Computed values

[DFT-PBEsol] Y2Pt3PdSn2 [P3m1]: volume = 20 Å3/atom